Computed values

Compound	Space group	System	Method	Remark	Engineering shear strain at the peak stress [%]
Sn	I41/amd, no. 141	β-tin type, [001] shear on (010), remaining stresses relaxed to zero	DFT-r2SCAN	not checked against measurements; so low a stress is rough, and there may be a later peak; the functionals may not fail in the same way	7.0
Ni2Si	Pnma, no. 62	Co2Si-type cell with c > a > b, [100] shear loading on (010), otherwise stress-free	DFT-PBEsol	not checked against measurements	19.7
Ag3Sn	Pmmn, no. 59	D0a, b < c < a, (010)[001] shear, other stress components relaxed	DFT-r2SCAN	not checked against measurements	10.5
TiAl	P4/mmm, no. 123	L10 phase, relaxed shear along [100] on the (001) plane	RPBE	not checked against measurements; in r2SCAN an instability sets in before the peak	21